First-principles data

formula, symmetry, observed, method, remark, magnetization M [μB per atom]
MnFeRhSb2P6O24, R3, -, r2SCAN+U, -, 0.00
Hf3MgC2, P6_3/mmc, -, DFT (r2SCAN), -, 0.00
PtPd2Ge3, Pnma, -, DFT (r2SCAN), -, 0.00
Na3AlH2P2O9, C2/m, -, DFT (r2SCAN), -, 0.00
NaLi2SF, P63/mmc, -, r2SCAN+rVV10, -, 0.00
Be5Si3P6Te2, I-43m, -, hybrid DFT (HSE06), -, 0.00
Li2CuSb, F-43m, -, hybrid DFT (HSE06), -, 0.00
Se2S7, P3121, -, r2SCAN+rVV10, -, 0.00
manganese aluminum germanide, P4mm, "MnAlGe (Cu2Sb type, P4/nmm): saturation moment per atom = 0.567 μB", DFT (r2SCAN), -, 0.77
Ga5AgS8, P-42m, -, r2SCAN+rVV10, -, 0.00
W4TaRbS10, Amm2, -, r2SCAN+rVV10, -, 0.00
Sn3SrSb4, Pnma, -, r2SCAN+rVV10, -, 0.00
HfTi2Ir5, Cmmm, -, OFR2, -, 0.00
CuMn2AlO6, Ibca, -, r2SCAN+U, -, 0.60
SnPbK4Ge2, I-4, -, r2SCAN+rVV10, -, 0.00
CaSrSi, P4/nmm, -, r2SCAN+rVV10, -, 0.00
ThCuRbSeS2, Cmcm, -, DFT (r2SCAN), -, 0.00
Ga4Co5Ge, C2/m, -, DFT (r2SCAN), -, 0.00
Hf3MnSe7, P-3, -, r2SCAN+rVV10, -, 0.00
Sn2HfO6, P4_2/mnm, -, hybrid DFT (HSE06), -, 0.00
Zr2Sc2Mg2N3, P-3m1, -, DFT (r2SCAN), the magnetic order is undecided, 0.07
Al4Ca15Sb6Te12, C2/m, -, r2SCAN+rVV10, -, 0.00
In2YBa3O4, P4/nmm, -, DFT (r2SCAN), -, 0.00
WScB2, Cmcm, -, DFT (r2SCAN), -, 0.00